First-principles data

## Si(100)-p(2×2) (clean, buckled dimers), gain peak (mostly the antisymmetric N-C stretch of CH3 bonded to N; the higher in wavenumber of 2 such) in the infrared difference spectrum (after less before, reacting groups only, field normal to the surface, 20 cm-1 line width) of the step HfCp(NMe2)3 → Hf(C5H5)(NMe2)2* + NMe2*, 1.2 nm² cell
r²SCAN+rVV10 results
remark: not checked against measurements; the product may have lower forms
IR intensity gain per cell, expressed as a single line of equal peak height: 2.9 km/mol

## 4H-SiC(0001) with each surface Si atom singly terminated by hydrogen, gain peak (mostly the rock of CH3 bonded to N; the 3rd highest in wavenumber of 3 such) in the infrared difference spectrum (after less before, reacting groups only, field normal to the surface, 20 cm-1 line width) of the step Si-H* + Hf(NMe2)4 → Si-Hf(NMe2)3* + HNMe2, 1.0 nm² cell
r²SCAN+rVV10 results
remark: not checked against measurements; the product may have lower forms
IR intensity gain per cell, expressed as a single line of equal peak height: 1.1 km/mol

## β-Si3N4(0001) with 6.0 OH and 6.0 NH per nm², gain peak (mostly the antisymmetric C-H stretch of CH3 bonded to Si) in the infrared difference spectrum (after less before, reacting groups only, field normal to the surface, 20 cm-1 line width) of the step O-H* + SiMe3(NMe2) → O-SiMe3* + HNMe2, 1.5 nm² cell
r²SCAN+rVV10 results
remark: not checked against measurements; the product may have lower forms
IR intensity gain per cell, expressed as a single line of equal peak height: 13 km/mol

## iridium(111) carrying a quarter monolayer of oxygen in fcc hollows, (2×2), gain peak (mostly the antisymmetric C-H stretch of CH3 bonded to C) in the infrared difference spectrum (after less before, reacting groups only, field normal to the surface, 20 cm-1 line width) of the step Ru(EtCp)2 → C14H17Ru* + H* (Ru(EtCp)2 dissociates at a C-H bond of an ethyl's CH3), 1.0 nm² cell
r²SCAN+rVV10 results
remark: not checked against measurements; the product may have lower forms
IR intensity gain per cell, expressed as a single line of equal peak height: 3.2 km/mol

## (101)-oriented alpha-cristobalite SiO₂ with 4.9 Q3 Si-OH surface sites per nm², gain peak (mostly the O-H stretch of hydrogen-bonded OH bonded to Ge) in the infrared difference spectrum (after less before, reacting groups only, field normal to the surface, 20 cm-1 line width) of the step Ge-O-H* + Hf(NMe2)4 → Ge-O-Hf(NMe2)3* + HNMe2 (earlier: GeCl4 binds at O-H and loses Cl as HCl, then H2O replaces the grafted group's Cl with OH, releasing HCl (three times)), 1.6 nm² cell
r²SCAN+rVV10 results
remark: not checked against measurements; the product may have lower forms
IR intensity gain per cell, expressed as a single line of equal peak height: 27 km/mol

## H-terminated diamond(111) (one H per surface C atom), gain peak (mostly the antisymmetric deformation of CH3 bonded to N; the higher in wavenumber of 2 such) in the infrared difference spectrum (after less before, reacting groups only, field normal to the surface, 20 cm-1 line width) of the step C-H* + Hf(NMe2)4 → C-Hf(NMe2)3* + HNMe2, 0.9 nm² cell
r²SCAN+rVV10 results
remark: not checked against measurements; the product may have lower forms
IR intensity gain per cell, expressed as a single line of equal peak height: 1.3 km/mol

## bare GaN(10-10), gain peak (mostly the rock of CH3 bonded to N; the highest in wavenumber of 4 such) in the infrared difference spectrum (after less before, reacting groups only, field normal to the surface, 20 cm-1 line width) of the step Hf(NMe2)4 → Hf(NMe2)3* + NMe2*, 1.0 nm² cell
r²SCAN+rVV10 results
remark: not checked against measurements; the product may have lower forms
IR intensity gain per cell, expressed as a single line of equal peak height: 22 km/mol